When monoclinic Ca2GdTaO6 (Pc, #7) is calculated with DFT (r2SCAN), the N_V (300 K) is 6.2e+20 cm⁻³, the separation of the two highest valence bands in the VBM spin channel is 0.00 eV and the energy separation between the spin-up and spin-down valence-band maxima is 0.05 eV.